Calculated properties

We ran r2SCAN-L on Al2 Cu1 V1 (space group P4/mmm, no. 123) (lattice fixed to that of VPtAl₂) and found that its DOS within ~0.2 eV of E_F is 0.413 states/eV per atom and its avg. Fermi velocity v_F is 3.725 10⁵ m/s.
When Au1 Ba2 In3 (space group Cm, no. 8) (+1.5% (001) biaxial strain) is calculated with r2SCAN, the DOS within ~0.2 eV of E_F is 0.641 states/eV per atom, the strain energy E_s is 2.889 meV/atom and the half-trace of the in-plane stress tensor (compression negative) is 0.975 GPa.
We ran PBEsol on Co1 Mn2 Ni3 (space group P2/m, no. 10) (remark: not the ground state) and found that its DOS within ~0.2 eV of E_F is 1.240 states/eV per atom, its spin polarization around the Fermi energy is 22.13 %, its G_H is 102.2 GPa, its modulus of elasticity (Hill average) is 256.8 GPa, its largest on-site spin moment is 2.338 μ_B and its polycrystalline Poisson's ratio ν (Hill average) is 0.256.
We ran vdW-DF2 on MoRh (space group P4/mmm) and found that its DOS within ~0.2 eV of E_F is 0.634 states/eV per atom and its avg. Fermi velocity v_F is 6.289 10⁵ m/s.
When B11 TiAu (space group P4/nmm) (+0.8% uniaxial strain along [001]) is calculated with rMS-RPBEl, the DOS within ~0.2 eV of E_F is 0.518 states/eV per atom, the avg. Fermi velocity v_F is 4.334 10⁵ m/s, the strain energy E_s is 0.306 meV/atom and the uniaxial stress (+ tensile, − compressive) is 0.874 GPa.
When Ga1 Mo1 Y1 (space group P4/nmm, no. 129) is calculated with HSE06, the DOS within ~0.2 eV of E_F is 0.350 states/eV per atom, the spin polarization around the Fermi energy is 42.24 % and the largest on-site spin moment is 0.252 μ_B.
When As1 Rb1 (space group Cmcm, no. 63) is calculated with HSE06, the DOS within ~0.2 eV of E_F is 0.379 states/eV per atom and the avg. Fermi velocity v_F is 4.856 10⁵ m/s.
We ran r2SCAN on Ir1 Ni1 Rh1 Ta1 (space group Pmmm, no. 47) and found that its DOS within ~0.2 eV of E_F is 0.773 states/eV per atom, its avg. Fermi velocity v_F is 2.906 10⁵ m/s, its isotropically averaged Drude plasma energy is 4.387 eV and its orientation-averaged ρλ product is 10.20 10⁻¹⁶ Ω m².